Simulation summary

HSE06 on r2SCAN geometries gives a Ga atom (bonded to 4 O at 1.78 to 1.89 Å) in a-InGaZnO4 model prepared by cooling at 270 K/ps (melt-quench model no. 7, without defects) (remark: such values missed their lab check; a learned potential made the glass) a NQCC C_Q for Ga-71 of -20.5 MHz.